1. interface model of monoclinic HfO2(001) on a-SiO2, Hf atom (bonded to 5 O at 2.02 to 2.44 Å and 1 Hf at 3.73 Å; 2.1 Å from the defect's centre; 1.5 Å into the monoclinic HfO2 from the interface) at an O vacancy (charge -2; 1.8 Å into the monoclinic HfO2 from the interface) in a stack: HSE06 ΔSCF (remark: atoms' shifts narrowly missed their lab check; one small model of the interface; the frozen core made Hf's shifts 21% too large in test molecules) core-level Hf 4f binding-energy shift (relative to the same atom without the defect) -1.97 eV
2. monoclinic hafnia, defect pair of the H interstitial and Ti on the Hf site (H_i–Ti_Hf), charge +1, atom: Hf with 7 O at 2.06 to 2.21 Å and 1 H at 2.46 Å, 2.5 Å from the defect: r2SCAN ΔSCF (remark: such values missed their lab check, which had only other elements; the frozen core may make Hf's shifts 10 to 20% too large) core-level Hf 4f binding-energy shift (relative to the perfect crystal) 0.41 eV, initial-state part of the Hf 4f shift (relative to the perfect crystal) 0.41 eV, final-state (screening) part of the Hf 4f shift (relative to the perfect crystal) 0.00 eV
3. HfZrO4 (space group Pc), Mg on Hf's site, polar orthorhombic phase, Hf and Zr in alternate (001) planes, charge -2, atom: Hf with 7 O at 2.05 to 2.28 Å, 3.6 Å from the defect: r2SCAN ΔSCF (remark: such values missed their lab check, which had only other elements; the frozen core may make Hf's shifts 10 to 20% too large) core-level Hf 4f binding-energy shift (relative to the perfect crystal) -0.42 eV, initial-state part of the Hf 4f shift (relative to the perfect crystal) -0.43 eV, final-state (screening) part of the Hf 4f shift (relative to the perfect crystal) 0.01 eV
4. TiN(001)/amorphous HfO2/TiN(001) with an excess of 5.2 O atoms nm⁻², Hf atom (bonded to 7 O at 2.04 to 2.25 Å; 3.4 Å into the amorphous HfO2 from the electrode's outer plane) in a stack: PBEsol ΔSCF on r2SCAN geometries (remark: atoms' shifts narrowly missed their lab check; one small model of the interface; the stack has a lower, rebuilt form; the shift's zero is unsure by a few tenths of an eV; the frozen core made Hf's shifts 21% too large in test molecules) core-level Hf 4f binding-energy shift (relative to the mean line 3 to 5.5 Å from the metal in the amorphous HfO2) -0.08 eV, initial-state part of the Hf 4f shift (relative to the mean line 3 to 5.5 Å from the metal in the amorphous HfO2) -0.04 eV, final-state (screening) part of the Hf 4f shift (relative to the mean line 3 to 5.5 Å from the metal in the amorphous HfO2) -0.04 eV
5. amorphous HfO2/amorphous Al2O3 heterostructure, Hf atom (bonded to 6 O at 1.91 to 2.27 Å; 2.2 Å into the amorphous HfO2 from the interface) in a stack: PBEsol ΔSCF on HSE06 geometries (remark: atoms' shifts narrowly missed their lab check; one small model of the interface; the frozen core made Hf's shifts 21% too large in test molecules) core-level Hf 4f binding-energy shift (relative to the mean line inside the amorphous HfO2) -0.04 eV, initial-state part of the Hf 4f shift (relative to the mean line inside the amorphous HfO2) -0.16 eV, final-state (screening) part of the Hf 4f shift (relative to the mean line inside the amorphous HfO2) 0.12 eV